[DD-r2SCAN] monoclinic HfO₂ (P2₁/c), hydrogen interstitial adjacent to a nitrogen substitutional on oxygen, oxygen site having 3 hafnium neighbours, mean distance 2.08 Å, excess of spin-up over spin-down worth 0 μB at charge +2 and 1 μB at charge +1 (remark: one charge is never the lowest (negative U)): (+2/+1) defect level above the top of the valence band = 2.23 eV, (+2/+1) defect level below the bottom of the conduction band = 4.35 eV
[r²SCAN] N_O in amorphous In-Ga-Zn-O (In:Ga:Zn = 5:1:3), on the oxygen site formerly bound to zinc at 1.99 and 2.12 Å and to indium at 2.08 and 2.19 Å (remark: a learned potential made the glass; not checked against measurements, and a related check on crystals missed; one site in one model; may include the glass's own relaxation): (+1/−1) defect level above the top of the valence band = 0.74 eV
[r2SCAN with HSE06 band edges] tetragonal TiPbO₃, fluorine interstitial (remark: a lower state may be missing; a charge may not be stable; the host's gap is unsure; the carriers probably lie mostly on the host's atoms; the guest may have taken a host atom's site): (+3/+1) defect level above the top of the valence band = 0.04 eV, (+3/+1) defect level below the bottom of the conduction band = 3.02 eV
[DD-RSH-CAM] rhombohedral NbLiO₃ (R3c), ruthenium substitutional on niobium (remark: less sure for a partly filled d or f shell; a charge may not be stable): (+2/+1) defect level above the top of the valence band = 1.91 eV, (+2/+1) defect level below the bottom of the conduction band = 4.39 eV, (+1/0) defect level above the top of the valence band = 2.06 eV, (+1/0) defect level below the bottom of the conduction band = 4.24 eV
[r2SCAN+rVV10 with HSE06 band edges] h-BN, ruthenium substitutional on boron (remark: less sure for a partly filled d or f shell; the host's gap may be too narrow): (+1/0) defect level above the top of the valence band = 2.02 eV, (+1/0) defect level below the bottom of the conduction band = 3.50 eV, (0/−1) defect level above the top of the valence band = 3.32 eV, (0/−1) defect level below the bottom of the conduction band = 2.19 eV, (−1/−2) defect level above the top of the valence band = 5.17 eV, (−1/−2) defect level below the bottom of the conduction band = 0.35 eV
[HSE06] β-Si₃N₄, silicon vacancy, N↑ − N↓ equivalent to 2 μB at q = 0 and 1 μB at q = -1: (0/−1) defect level above the top of the valence band = 1.21 eV, (0/−1) defect level below the bottom of the conduction band = 4.56 eV
[r2SCAN with HSE06 band edges] Al₃YN₄ (Cm), nickel substitutional on yttrium, ordered phase of the alloy (remark: less sure for a partly filled d or f shell; the host's gap may be too narrow; this method missed its lab check): (+1/0) defect level above the top of the valence band = 0.96 eV, (+1/0) defect level below the bottom of the conduction band = 2.75 eV, (0/−1) defect level above the top of the valence band = 2.25 eV, (0/−1) defect level below the bottom of the conduction band = 1.46 eV
[r²SCAN] zinc-blende SiGe, tantalum substitutional on silicon, alloy with ordered site occupancy, spin-only moment 1 μ_B at charge state 0, 2 μ_B at charge state -1 (remark: this method missed its lab check): (0/−1) defect level above the top of the valence band = 0.41 eV, (0/−1) defect level below the bottom of the conduction band = 0.37 eV
[r2SCAN+rVV10+SOC] aluminum atom replacing molybdenum in a free-standing 2H-MoSe₂ monolayer (remark: such values missed their lab check): (+1/0) defect level above the top of the valence band = -0.22 eV, (+1/0) defect level below the bottom of the conduction band = 1.69 eV, (+1/0) charge transition level relative to the vacuum level = -5.70 eV, (0/−1) defect level above the top of the valence band = 0.84 eV, (0/−1) defect level below the bottom of the conduction band = 0.62 eV, (0/-1) charge transition level relative to the vacuum level = -4.64 eV
[DD-r2SCAN] beta-SiC, cobalt substitutional on silicon, lowest formation energy configuration for each q (remark: the spin is unsure; not checked against measurements): (0/−1) defect level above the top of the valence band = 1.42 eV, pressure coefficient of the (0/-1) transition level relative to the valence band maximum = 15 meV/GPa, linear pressure coefficient of E_CBM − ε(0/-1) = -17 meV/GPa
[HISS] low quartz (SiO₂), oxygen vacancy adjacent to a phosphorus substitutional on silicon, μ_tot(q = 0) = 1 μB, μ_tot(q = -1) = 0 μB, q = -1 in a metastable atomic configuration (remark: this method missed its lab check): (0/−1) defect level above the top of the valence band = 7.02 eV, (0/−1) defect level below the bottom of the conduction band = 1.95 eV
[r²SCAN] a-Ga₂O₃ with interstitial O, at a site where it relaxes in charge state 0 to a peroxide ion, with O–Ga bonds of 1.93 and 2.05 Å on one O and 1.85 and 2.02 Å on the other (remark: a learned potential made the glass; not checked against measurements, and a related check on crystals missed; one site in one model): (0/−2) defect level above the top of the valence band = 0.93 eV
[r²SCAN] zinc-blende GaAs (F-43m), As on Ga's site, in its lowest form at each charge: (+1/0) defect level above the top of the valence band = 0.57 eV, pressure coefficient of the (+1/0) transition level relative to the valence band maximum = 16 meV/GPa, linear pressure coefficient of E_CBM − ε(+1/0) = 95 meV/GPa
[r2SCAN with HSE06 band edges + a hydrogenic model with r2SCAN's band mass] cubic BAs (F4̄3m), copper interstitial (remark: a lower state may be missing; less sure for a partly filled d or f shell): (+1/0) defect level above the top of the valence band = 1.78 eV, (+1/0) defect level below the bottom of the conduction band = 0.05 eV
[DD-r2SCAN] MgO, nitrogen substitutional on oxygen, lowest formation energy configuration for each q (remark: not checked against measurements): (+1/0) defect level above the top of the valence band = 2.11 eV, pressure coefficient of the (+1/0) transition level relative to the valence band maximum = -9 meV/GPa, linear pressure coefficient of E_CBM − ε(+1/0) = 74 meV/GPa
[DD-r2SCAN] alpha-Al₂O₃ (R3̄c), rhodium substitutional on aluminum, N↑ − N↓ equivalent to 0 μB at q = 0 and 1 μB at q = -1: (0/−1) defect level above the top of the valence band = 6.15 eV, (0/−1) defect level below the bottom of the conduction band = 4.00 eV
[HSE06] HfSiO₄ (I4₁/amd), oxygen vacancy, lowest formation energy configuration for each q (remark: the spin is unsure; not checked against measurements): (0/−2) defect level above the top of the valence band = 6.35 eV, pressure coefficient of the (0/-2) transition level relative to the valence band maximum = 15 meV/GPa, linear pressure coefficient of E_CBM − ε(0/-2) = 10 meV/GPa
[DD-RSH-CAM] Si₂CN₄ (Aea2), magnesium interstitial (remark: a lower state may be missing; the carriers may be the host's own; this method missed its lab check): (+2/+1) defect level above the top of the valence band = 4.15 eV, (+2/+1) defect level below the bottom of the conduction band = 3.32 eV
[r2SCAN+rVV10 with HSE06 band edges] monoclinic As2Se3 (P21/c), In on As's site, on the 4e site with 3 Se neighbours at a mean 2.42 Å (remark: a lower state may be missing; a charge may not be stable): (0/−1) defect level above the top of the valence band = 1.73 eV, (0/−1) defect level below the bottom of the conduction band = 0.26 eV
[HSE06] rhombohedral Sb2Te3 (R-3m), interstitial H (remark: an unsure finite-size correction; a lower state may be missing; spin-orbit coupling matters here, and is left out; a charge may not be stable; this method missed its lab check): (+1/−1) defect level above the top of the valence band = 0.09 eV, (+1/−1) defect level below the bottom of the conduction band = 0.34 eV
[r2SCAN+rVV10+SOC] free-standing GaSe monolayer with Mg at the Ga site (remark: such values missed their lab check): (+1/0) defect level above the top of the valence band = 0.08 eV, (+1/0) defect level below the bottom of the conduction band = 2.49 eV, (+1/0) charge transition level relative to the vacuum level = -5.98 eV, (0/−1) defect level above the top of the valence band = 0.90 eV, (0/−1) defect level below the bottom of the conduction band = 1.67 eV, (0/-1) charge transition level relative to the vacuum level = -5.16 eV
[HSE06] ZnGaInO₄ (P2/m), indium vacancy adjacent to a tin substitutional on indium, chemically ordered cations, lowest-energy relaxed structure in each charge state (remark: not checked against measurements): (−1/−2) defect level above the top of the valence band = 1.27 eV, pressure coefficient of the (-1/-2) transition level relative to the valence band maximum = -6 meV/GPa, linear pressure coefficient of E_CBM − ε(-1/-2) = 29 meV/GPa
[HSE06] cubic Y₂O₃ (Ia3̄), vanadium substitutional on yttrium, Wyckoff position 24d, coordinated by 6 O at an average distance of 2.28 Å (remark: less sure for a partly filled d or f shell; the host's gap may be too narrow; this method missed its lab check): (+2/+1) defect level above the top of the valence band = 2.00 eV, (+2/+1) defect level below the bottom of the conduction band = 3.65 eV, (+1/0) defect level above the top of the valence band = 2.65 eV, (+1/0) defect level below the bottom of the conduction band = 3.00 eV, (0/−1) defect level above the top of the valence band = 4.29 eV, (0/−1) defect level below the bottom of the conduction band = 1.37 eV
[r2SCAN+rVV10 with HSE06 band edges] 3R-MoS2 (R3m), interstitial Fe (remark: a lower state may be missing; less sure for a partly filled d or f shell; a charge may not be stable): (+2/+1) defect level above the top of the valence band = 0.10 eV, (+2/+1) defect level below the bottom of the conduction band = 1.33 eV, (+1/0) defect level above the top of the valence band = 1.13 eV, (+1/0) defect level below the bottom of the conduction band = 0.29 eV, (0/−1) defect level above the top of the valence band = 1.26 eV, (0/−1) defect level below the bottom of the conduction band = 0.17 eV